We ran HSE06 ΔSCF on r2SCAN geometries on a vacancy of As next to interstitial H in zinc-blende AlAs (F-43m) (charge +2, atom: Al with 1 H at 1.66 Å and 3 As at 2.46 to 2.47 Å, 1.7 Å from the defect) (remark: such values missed their lab check, which had only other elements; one k-point can split like atoms by about 0.3 eV) and found that its Al 2p binding energy shift with respect to the pristine bulk is 0.47 eV.

When SiMe3(OH) adsorbed on bare monoclinic HfO2(-111) (coverage 0.76 per nm², reacted: split into SiC3H9O (on Hf) and H (on O), 1 O-H bond opened) is calculated with RPBE-D3//r2SCAN+rVV10 (remark: not checked against measurements; other products may be lower), the reactive adsorption energy E_ads vs. gas-phase adsorbate (more negative = stronger binding) is -1.83 eV.

We ran HSE06 on Br incorporated on the N sublattice in ordered Sc0.125Al0.875N (Cm) (atomically ordered alloy, substitution at the 2a Wyckoff site, 4 neighbouring Al atoms, average site–Al distance 1.94 Å, atoms exchanged with the pure elements) (remark: not converged with the cell's size; not checked against measurements) and found that its E_form at the VBM (q = -1) is 13.24 eV.

When the gas-phase proton-transfer reaction SiH(CH3)(NH2)2 + NH3 → SiH(NH2)3 + CH4 is calculated with ωB97M-V//ωB97X-D3(BJ) (remark: this method missed its lab check on activation energies), the activation enthalpy ΔH‡ at 298 K for the singlet pathway from isolated reactants is 162.8 kJ/mol.

When the reaction Si-H + NH3 → Si-NH2 + H2 of one molecule with one Si-H bond in silicon-rich hydrogenated amorphous silicon nitride (SiN:H) with 13% H (modelled as Si52N56H16) (at one 1.49 Å bond picked as typical, with the attacked Si bonded to 1 H, 2 N and 1 Si, and the leaving H to 1 Si) is calculated with transition-state theory on r2SCAN+rVV10 (remark: not checked against measurements; the glass is a bond-switching model; may be several orders of magnitude too high; a higher saddle may lie on the way; no tunnelling or back reaction), the log10 of the first-order rate constant in s⁻¹ at 25 °C for a molecule adjacent to the bond is 6.4 and the log10 of the rate in s⁻¹, normalized per bond, at the equilibrium gas loading for 1 bar and 25 °C is -20.0.

When SiH2I2 adsorbed on Si-terminated NiSi2(111) precovered with 15.6 Ni per nm² (1.15 nm² cell) is calculated with optB88-vdW//rev-vdW-DF2 (remark: the same calculation in rev-vdW-DF2 missed its lab check on clean surfaces; an adsorbed state may be short-lived; it may split as it lands; it binds differently on the clean surface), the ΔE_ads relative to the clean surface (positive = weaker adsorption) is -1.76 eV.

We ran DD-PBE0 on HSE06 geometries on Mo incorporated on the Ti sublattice in rutile (O2Ti) (charge 0, spin 1, about C2h symmetry, nucleus: O with 2 Ti at 1.96 to 1.97 Å and 1 Mo at 1.99 Å, 1.99 Å from the atom with the most spin, mean of 2 alike) and found that its ¹⁷O isotropic hyperfine coupling constant is 2.78 MHz, its ¹⁷O anisotropic HFCC A_aniso (A∥ = A_iso + 2A_aniso) is -1.69 MHz, its ¹⁷O quadrupole coupling constant is 1.57 MHz and its Voronoi atomic spin population ρ is 0.028 electrons.

When the gas-phase reaction Ru(dmpd)2 + C6H5OH → Ru(OC6H5)(dmpd) + Hdmpd (second reactant: a molecular model of a phenolic hydroxyl; surface modeled: an oxidised carbon mask, or a resist; Hdmpd: 2,4-dimethyl-1,3-pentadiene, dmpd: 2,4-dimethylpentadienyl) is calculated with ωB97M-V//ωB97X-D3(BJ) (remark: not checked against measurements; the saddle lies below the separated products; part of the path wasn't followed, so the barrier may be higher), the activation enthalpy ΔH‡ at 298 K for the singlet pathway from isolated reactants is 60.1 kJ/mol.

When Gd,F-codoped polar orthorhombic ZrO2 (Pca2₁) with Gd on 12.5% of cation sites and F on 6.25% of anion sites (unstressed, a single quasi-random Zr28Gd4O60F4 supercell, uniform P reversal in which polar and spacer layers trade places) is calculated with LDA (remark: not checked against measurements), the transition-state energy for polarization switching, relative to the initial polar state is 80.1 meV per formula unit, the energy of the polarization-reversed state with respect to the starting state, for a fixed dopant arrangement is 68.7 meV per formula unit and the half the switched polarization along c is 50.6 μC cm⁻².

When an In atom (bonded to 6 O at 2.10 to 2.32 Å) in amorphous indium zinc oxide with an atomic In:Zn ratio of 1:1 (no defects, quench #7) is calculated with r2SCAN (remark: such values missed their lab check, which had only other elements; a learned potential made the glass), the ¹¹⁵In NMR quadrupolar coupling parameter C_Q is -175 MHz and the electric-field-gradient (EFG) asymmetry η is 0.53.

When B on Si's site next to interstitial K in alpha-quartz SiO2 (P3221) (charge 0, atom: K with 7 O at 2.41 to 3.12 Å, 1 B at 2.81 Å and 2 Si at 2.95 to 2.99 Å, part of the defect) is calculated with PBEsol ΔSCF on r2SCAN geometries (remark: such values missed their lab check, which had only other elements), the K 2p XPS chemical shift vs. interstitial K (q = +1) is -1.28 eV.

When cyclo[CH2CH2CHCHCH2CHCHCH](ads) on Rh(100) is calculated with r2SCAN+rVV10//rev-vdW-DF2 (remark: the same calculation in rev-vdW-DF2 missed its lab check; some starts fell apart, so it may be short-lived), the formation energy w.r.t. CH4(g) + H2(g) is 6.39 eV.

We ran DD-PBE0 on HSE06 geometries on Cl incorporated on the O sublattice neighboring Ge incorporated on the Zr sublattice in monoclinic O2Zr (P2_1/c) (charge 0, spin 1/2, on the O site with 3 Zr at a mean 2.09 Å, about C1 symmetry, nucleus: Cl with 1 Ge at 2.43 Å, 2 Zr at 2.44 to 2.53 Å and 2 O at 2.71 to 2.72 Å, part of the defect, 2.43 Å from the atom with the most spin) (remark: this charge is never the stable one; the isotropic part lacks core polarization) and found that its ³⁵Cl isotropic HFCC is 93.5 MHz and its anisotropic HFCC b for ³⁵Cl (A∥ = a_iso + 2b) is 13.2 MHz.

We ran ωB97M-V with measured sublimation enthalpies and rev-vdW-DF2's formation energy of the solid on the reaction Ni(EtCp)2(g) + SiH3Cl(g) → NiSi(s) + 2 cyclo[C(CHCH3)CHCHCHCH](g) + 2 H2(g) + HCl(g) (remark: this method missed its lab check) and found that its change in enthalpy on reaction, ΔH, at 298 K is 1.15 eV.

When F* on Pd(111) (least strongly bound atom of the F adlayer (5.0 nm⁻², 3 per cell), lowest-energy site, other adatoms remaining on the surface) is calculated with rev-vdW-DF2, the magnitude of the largest host-atom displacement from all F in the simulation cell is 0.05 angstrom and the total host strain energy E_strain from all F atoms in the cell is 0.07 eV.

We ran r2SCAN+rVV10 on rev-vdW-DF2 geometries on an ordered monolayer of the thiol C11H25NS (R-SH → RS* + ½ H2, R = 11-aminoundecyl) on Co(0001) (clean surface) (areal density 4.76 nm⁻², 1-molecule supercell) (remark: not checked against measurements; uncertain by about 0.2 μB) and found that its spin moment change Δm_s of the FM slab on coating is 0.0 μB per molecule.

We ran r2SCAN on the Ar interstitial in CTa (Fm-3m) (ground-state configuration, Ar kicks out C and occupies its site, 6 C + 6 Ta neighbours, host C off lattice sites, μ_Ar from Ar(g)) (remark: not checked against measurements; the small cell strains the interstitial, raising its energy) and found that its solution energy E_sol excluding zero-point energy is 14.19 eV and its zero-point-corrected energy of solution ΔE_sol is 14.24 eV.

When C incorporated on the As sublattice neighboring an As vacancy defect in zincblende AsGa (charge -1, spin 1/2, about C1 symmetry, nucleus: As with 4 Ga at 2.44 to 2.51 Å, 2.48 Å from the atom with the most spin) is calculated with DD-PBE0 on HSE06 geometries (remark: this charge is never the stable one), the eQV_zz/h at the ⁷⁵As nucleus is 38.9 MHz and the Voronoi atomic spin population ρ is 0.060 electrons.

We ran DD-PBE0 on HSE06 geometries on Be incorporated on the Al sublattice neighboring Ge incorporated on the Al sublattice in w-AlN (charge +1, spin 1/2, about C1 symmetry, nucleus: Ge with 4 N at 1.87 to 1.88 Å, part of the defect, 3.75 Å from the atom with the most spin) (remark: the sign means little, as η is near 1) and found that its ⁷³Ge NQCC (eQV_zz/h) is -10.5 MHz.

When the reaction H2* → 2 H* on Al-terminated Al3Ta(110) precovered with 21.5 H per nm² (surface cell area 1.4 nm²) is calculated with harmonic transition-state theory on rev-vdW-DF2 (remark: this method missed its lab check on clean surfaces' barriers; the layer rearranges into a higher form than its reference, and a lower one may exist; the barrier may be too high, as the path starts above the reactants' lowest state; the layer is metastable; the products may have a lower form, or attract), the log10 of the backward rate constant in site⁻¹ s⁻¹ at 300 °C and unit coverages is 7.6.

When an O atom (neighbours Zn at 1.95 Å (which has 4 O), Zn at 1.98 Å (4 O), Zn at 1.98 Å (4 O), Zn at 2.04 Å (4 O)) in amorphous phase of In-Ga-Zn-O with 2:1:3 cation stoichiometry (non-defective cell, melt-quench realization 4, spectrum broadened by 1 eV, photon energies calibrated using the experimental ZnO peak) is calculated with r2SCAN with half a core hole (remark: such values missed their lab check; a learned potential made the glass), the O K-edge XANES onset energy at σ = 0.25 Mb is 531.73 eV, the spectral centroid E_c of the oxygen K-edge absorption in the range 528 to 548 eV is 538.90 eV, the energy position of peak 1 of 3 in the O K-edge X-ray absorption near-edge structure is 533.6 eV, the absorption peak position E_peak at the O K edge (peak 2 of 3) is 537.5 eV and the position of the 3rd of 3 oxygen K-edge X-ray absorption peaks is 543.5 eV.

We ran HSE06 on r2SCAN geometries on an O atom (bonded to 3 Ga and 1 Zn at 1.84 to 2.50 Å) in amorphous Ga-Zn oxide (Ga:Zn = 2:1) (defect-free, quenched sample 5) (remark: such values missed their lab check; a learned potential made the glass) and found that its ¹⁷O quadrupolar coupling constant C_Q is 5.06 MHz.

When Co incorporated on the Si sublattice in SiTi (Pnma) is calculated with PBEsol on r2SCAN geometries (remark: not checked against measurements), the solution energy of Co relative to bulk Co and bulk Si is 1.26 eV.

We ran ωB97M-V/SMD//B3LYP-D4 on the NH3-assisted Si-Ge hydrolysis step in aqueous etching of SiGe (modeled by the Si(OH)3-GeH3 cluster) (plus 3 explicit H2O, etchant conc. 1 M, proceeding associatively) (remark: this method missed its lab check) and found that its free energy of the product complex with respect to the isolated reactants at 25 °C is -70.8 kJ/mol.

We ran HSE06 at r2SCAN's lattice on Si incorporated on the Y sublattice neighboring an O vacancy defect in cubic O3Y2 (charge +3, C1 symmetry, local vibrational mode: the 3rd highest of 4, mainly a stretch of O-Si) (remark: its lab check passed, but had no case like this) and found that its ν_harm is 772 1/cm.

When gaseous Ti(OCH2tBu)2(C6H6NO)2 (C6H6NO has SMILES [O-]Cc1ccccn1) (from the crystal with space group Cc, 2 formula units per primitive cell) is calculated with rev-vdW-DF2, the electric dipole moment is 8.10 D, the mean Ti–O bond distance is 1.886 angstrom and the mean Ti–N bond distance is 2.271 angstrom.

We ran r2SCAN+rVV10//rev-vdW-DF2 on the TiSi2(111) surface reaction SiH2I2* → SiH2I* + I* (C54 structure, Si-terminated slab, 10.3 at./nm² of preadsorbed Cl) (surface cell area 1.36 nm²) (remark: the same calculation in rev-vdW-DF2 missed its lab check on clean surfaces' barriers; the layer has a lower arrangement that the search missed; the barrier may be too high, as the path starts above the reactants' lowest state; the surface itself rearranges; counts from the reactant's rearranged layer; the top may be too high, as its layer is in a higher form than the reactant's; may include a further rebuilding of the surface; no saddle was found on the path) and found that its apparent activation energy along the proposed path, relative to the reactant in the gas phase is 2.05 eV.

We ran ωB97X-D3(BJ) on the reactant complex of the gas-phase oxidative addition NbCp(CO)3 + HI → NbHCpI(CO)3 (calculated as a singlet) and found that its I–H distance (bond broken in the reaction) is 1.62 angstrom, its I-H MBO (bond broken on reaction) is 0.93, its Nb–I separation for the bond created by the reaction is 2.83 angstrom, its MBO of the Nb–I bond that forms in the reaction is 0.57, its Nb–H separation for the bond created by the reaction is 3.64 angstrom and its MBO of the Nb–H bond that forms in the reaction is 0.02.

When an O atom (bonded to 4 In; 2.69 Å from the defect) at interstitial H (charge -1; as H on metal; nearest metals In at 2.0 Å, In at 2.1 Å, In at 2.4 Å, In at 2.8 Å and In at 3.3 Å) in amorphous form of In2O3 is calculated with HSE06 on r2SCAN geometries (remark: such values missed their lab check; a learned potential made the glass; usually not the lowest form at this charge), the ¹⁷O quadrupolar coupling constant C_Q is 3.35 MHz.

When a Ga atom (bonded to 6 O; to 5 O without the defect; 2.50 Å from the defect) at interstitial H (charge -1; as a hydroxyl; nearest metals In at 2.4 Å, Ga at 2.5 Å, Ga at 2.7 Å, In at 2.8 Å and In at 2.8 Å) in amorphous phase of In-Ga-Zn-O with 1:4:1 cation stoichiometry is calculated with HSE06 on r2SCAN geometries (remark: such values missed their lab check; a learned potential made the glass; metals trap two of the electrons, and in HSE06 such forms are almost never as stable as charge +1; includes a lasting rearrangement of the glass), the ⁷¹Ga quadrupolar coupling constant C_Q is 12.4 MHz.

When heavily doped GaP (F-43m) with 1.56% substitution of P by Se ([Se] = 3.9×10²⁰ cm⁻³) (periodically repeated neutral dopants, lattice constants fixed at the undoped r2SCAN values, no SOC) is calculated with LAK on r2SCAN geometries (remark: the same calculation in HSE06 missed its lab check; the sampled k-points may miss some valleys), the height of the Fermi level above the valence band top is 2.373 eV, the conduction-electron optical mass m_opt is 0.399 m_e and the bare plasma frequency ω_p is 1.15 eV.

When an O vacancy with added NH near the interface of amorphous HfO2 on amorphous In2O3 (2.0 Å into the amorphous HfO2 from interface 1) is calculated with r2SCAN (remark: one site in one model; the passivant doesn't stay bonded at the defect; the defect moves or rebonds away from this site; this method missed its lab check), the O-H bond length, charge state +6 is 0.976 angstrom, the O-H stretch harmonic vibrational frequency in the +6 charge state is 3558 1/cm, the anharmonic O–H stretching frequency, charge state +6 is 3338 1/cm, the O-D stretch frequency in the harmonic approximation, charge state +6 is 2590 1/cm and the anharmonic O-deuterium stretching vibrational frequency in the +6 charge state is 2474 1/cm.